Simulation summary

With optB88-vdW//rev-vdW-DF2, we obtain for the splitting of an adsorbed H₂ molecule into 2 H adatoms on Ru(0001) (remark: the same calculation in rev-vdW-DF2 missed its lab check; it probably has a faster way to split) an Ea from the adsorbed reactant of 0.05 eV and an apparent activation energy relative to the gas-phase reactant of -0.39 eV.
Calculations on the reaction MoO2(acac)* → MoO(acac)* + O* on Mo(110) (acac: acetylacetonate) with RPBE//rev-vdW-DF2 (remark: the barrier may be too low, as DFT didn't follow the whole path; the top lies below the separated reactants or products) yield an Ea from the adsorbed reactant of -0.18 eV.
With r²SCAN+rVV10//rev-vdW-DF2, we obtain for the loss of one H atom from adsorbed SiHCl to the Rh(211) surface, leaving SiCl* and H* (remark: the same calculation in rev-vdW-DF2 missed its lab check; the slab's lower magnetic state isn't used) an Ea from the adsorbed reactant of 0.07 eV.
Calculations on the loss of one H atom from adsorbed CH₂COH to the Ir(111) surface, leaving CH₂CO* and H* with r²SCAN+rVV10//rev-vdW-DF2 (remark: the same calculation in rev-vdW-DF2 missed its lab check) yield an Ea from the adsorbed reactant of 0.66 eV.